Compound & Symmetry & Case & Functional & Remark & Isotropic HFCC for lanthanum-139 [MHz] & Anisotropic ¹³⁹La hyperfine coupling constant b (A∥ = a + 2b) [MHz] \\
\hline
corundum (aluminum(III) oxide) & - & $\mathrm{Ga_{Al}}$–$\mathrm{La_{Al}}$ pair, charge +2, spin 1, about C1 symmetry, nucleus: La with 10 O at 2.14 to 3.01 Å, part of the defect, 4.19 Å from the atom with the most spin & HSE06 & the isotropic part lacks core polarization & 60.0 & 20.7 \\
A-type lanthanum sesquioxide & - & $\mathrm{N_{O}}$–$\mathrm{Zr_{La}}$ pair, charge +1, spin 1/2, on the O site with 6 La at a mean 2.73 Å, about C1 symmetry, nucleus: La with 6 O at 2.36 to 2.76 Å and 1 N at 2.81 Å, 2.81 Å from the atom with the most spin & r2SCAN on HSE06 geometries & this charge is never the stable one; the isotropic part lacks core polarization & 24.7 & 14.7 \\
baddeleyite-type hafnium(IV) oxide & - & $\mathrm{La_{Hf}}$–$\mathrm{Zr_{Hf}}$ pair, charge +2, spin 3/2, about C1 symmetry, nucleus: La with 7 O at 2.34 to 2.42 Å, part of the defect, 4.31 Å from the atom with the most spin & PBEsol on HSE06 geometries & the isotropic part lacks core polarization & 56.1 & -11.6 \\
ordered Hf$_{0.5}$Zr$_{0.5}$O$_2$ & Pc, monoclinic & $\mathrm{Al_{Zr}}$–$\mathrm{La_{Zr}}$ pair, polar orthorhombic phase, Hf and Zr in alternate (001) planes, charge -1, spin 1/2, about C1 symmetry, nucleus: La with 8 O at 2.31 to 2.90 Å, part of the defect, 4.48 Å from the atom with the most spin & PBEsol on HSE06 geometries & this charge is never the stable one; the isotropic part lacks core polarization & 61.0 & 26.2 \\